First-principles data

With DFT (r2SCAN), we obtain for a substitutional Rh impurity in hexagonal close-packed titanium (site fraction 1/36) a density of states within about 0.4 eV of the Fermi level of 1.176 states/eV per atom.

With DFT (r2SCAN), we obtain for a neutral Sc-site vacancy in tetragonal Sc4TiAs5 (No. 87) (40-atom supercell) a density of states within about 0.4 eV of the Fermi level of 0.224 states/eV per atom.

With r2SCAN+SOC, we obtain for a (001)-oriented surface of orthorhombic WIr2Al8 (No. 71) (thickness t = 5.5 Å) a density of states within about 0.2 eV of the Fermi level of 0.524 states/eV per atom.

With DFT-PBEsol, we obtain for the (100) surface of BaLaFeO4 (I4mm) (3.8 Å film) a net moment of 0.71 μB/atom.

Calculations on Pb4CdTeSSe3 (Pm) with DFT (r2SCAN) yield a mean electron mass of 0.18 m_e.

Calculations on Bi at the Se position (3-fold site) in tetragonal gallium(III) selenide (Ga2Se3) (No. 109) (site fraction 1/24) with MACE-MPA-0+D3(BJ) (machine-learned potential) yield a substitution energy of 1.67 eV.

With DFT (r2SCAN), we obtain for S at the P position (6-fold site) in hexagonal TiCo6P4 (No. 187) (site fraction 1/12) a substitution energy of 0.84 eV.

With r2SCAN+SOC, we obtain for Cl at the Se position in rhombohedral Zn7S4Se3 (No. 146) (site fraction 1/6) a substitution energy of 1.67 eV.

With DFT (r2SCAN), we obtain for orthorhombic Hf2Zn2Ga (No. 65) a lattice constant a of 4.199 Å, a lattice constant b of 13.11 Å, a lattice constant c of 3.094 Å, a density of 10.87 g/cm³, a mean distance to the nearest neighbour of 2.646 Å and a shortest distance between two atoms of 2.475 Å.

With SCAN, we obtain for the (010) surface of BeHg5Te6 (Cm) (13.5 Å film) (remark: doubtful: it includes the strain energy of another functional's geometry) a surface energy of 0.13 J/m2.

With PET-MAD-S 1.6 (machine-learned potential), we obtain for triclinic KNa2YBr3Cl3 (No. 1) a bulk modulus of 17 GPa.

With DFT (r2SCAN), we obtain for B substituting for C (site 3 of 4) in HfTa5C6 (P4/mmm) (1 in 24) a lattice constant a of 3.178 Å, a lattice constant c of 13.48 Å, a mean distance from the doped site to its 6 nearest neighbours of 2.263 Å and a change in volume per atom of 0.379 %.

With DFT (r2SCAN), we obtain for Cu at the vanadium position (site 1 of 3) in monoclinic pentavanadium octasulfide (V5S8) (No. 12) (site fraction 1/10) a density of states within about 0.4 eV of the Fermi level of 0.397 states/eV per atom, a spin polarisation near the Fermi level of 84.11 %, a net spin moment of the cell of 14 μB and a largest spin moment on one atom of 1.905 μB.

With DFT (r2SCAN), we obtain for a (100)-oriented surface of tetragonal TiAgAl2 (No. 119) (thickness t = 9.7 Å) a surface energy of 1.73 J/m2.

With hybrid DFT (HSE06), we obtain for a (110)-oriented surface of cubic MgPtPdAl (No. 216) (thickness t = 8.7 Å) a work function of 4.49 eV.

With DFT-PBEsol, we obtain for tetragonal BeHg3S4 (No. 121) (remark: without LO-TO splitting) a top optical phonon of 506 cm-1.

With MACE-MPA-0 (machine-learned potential), we obtain for a (110)-oriented surface of tetragonal Mg2ScZn (No. 99) (thickness t = 17.8 Å) a surface energy of 0.90 J/m2.

Calculations on N at the P position (site 3 of 3) in monoclinic ordered GaP0.375As0.625 (No. 8) (site fraction 1/6) with DFT (LDA) (remark: doubtful: it includes the strain energy of another functional's geometry) yield a substitution energy of 0.77 eV.

With DFT-PBEsol, we obtain for a neutral Si vacancy (5-fold site) in Ca3Au8Si3 (P-1) (28-atom cell) a mean outward shift of the defect site's first shell of neighbours of 0.099 Å and a largest shift of a host atom of 0.348 Å.

With hybrid DFT (HSE06), we obtain for a (010)-oriented surface of orthorhombic HfRhSi (No. 62) (thickness t = 7.8 Å) a work function of 4.44 eV.

With PET-OMAD-S+D3(BJ) (machine-learned potential), we obtain for monoclinic ordered InTe0.25Se0.5S0.25 (No. 6) a shear modulus (Hill average) of 16.20 GPa, a Young's modulus (Hill average) of 41.51 GPa and a Poisson's ratio (Hill average) of 0.281.

With r2SCAN+SOC, we obtain for tetragonal Sr2MgAg3Bi4 (No. 115) a density of states within about 0.4 eV of the Fermi level of 0.172 states/eV per atom.

Calculations on orthorhombic TaIr2 (No. 65) with DFT-PBEsol yield a bulk modulus of 333 GPa.

Calculations on a (001)-oriented surface of monoclinic V10Co (No. 12) (thickness t = 11.1 Å) with DFT-PBEsol yield a surface energy of 3.28 J/m2.

With DFT-PBEsol, we obtain for monoclinic Ca2Mn2P2N (No. 12) (remark: without LO-TO splitting) a top optical phonon of 830 cm-1.

With rSCAN, we obtain for triclinic SrAs2Se2S2 (No. 1) an energy of formation of -0.75 eV/atom.

Calculations on a sheet of Hf2TiSe2Te4 with DFT (r2SCAN) yield a density of states within about 0.4 eV of the Fermi level of 0.230 states/eV per atom.

Calculations on the (100) surface of SrRhZn (P4/nmm) (9.0 Å film) with DFT-PBEsol yield a surface energy of 0.94 J/m2.

Calculations on the (100) surface of MgCe2Cu2 (P4/mbm) (3.9 Å film) with rev-vdW-DF2 yield a work function of 3.11 eV.

Calculations on monoclinic Hg3SSe2 (No. 9) with PET-OMat-S (machine-learned potential) yield an energy of formation of -0.17 eV/atom.

With hybrid DFT (HSE06), we obtain for a neutral Cu-site vacancy in rhombohedral Pt5Cu3 (No. 166) (32-atom supercell) a density of states within about 0.4 eV of the Fermi level of 0.472 states/eV per atom.

With DFT (LDA), we obtain for a (100)-oriented surface of tetragonal CaNi2Ga2 (No. 139) (thickness t = 6.1 Å) (remark: doubtful: it includes the strain energy of another functional's geometry) a surface energy of 1.35 J/m2.